r2SCAN+D3(BJ) predicts that ZnSnO2 [P4/nmm] has a formation energy of -1.3 eV/atom.